Calculations on orthorhombic BaAg10Zn2 (space group Fmmm) with r²SCAN yield a spectral width of the hyperbolic regime of 0.00 eV and an average imaginary part of the interband relative permittivity (800–2500 nm) of 53. Calculations on anti-post-perovskite V3PN with r²SCAN yield a spectral width of the hyperbolic regime of 0.00 eV and an average imaginary part of the interband relative permittivity (800–2500 nm) of 58.